Within Boltzmann equation in r2SCAN+U, O'3-sodium nickel oxide is found to have a coherence fraction κ_C/κ_L at room temperature (r2SCAN+U, BTE) of 1.00 % and an average phonon linewidth-to-frequency ratio at room temperature from the Boltzmann transport equation with r2SCAN+U of 1.60 %. 9R-barium manganite was studied in Boltzmann equation in r2SCAN+U, where its coherence fraction κ_C/κ_L at room temperature (r2SCAN+U, BTE) equals 5.00 % and its average phonon linewidth-to-frequency ratio at room temperature from the Boltzmann transport equation with r2SCAN+U equals 1.50 %.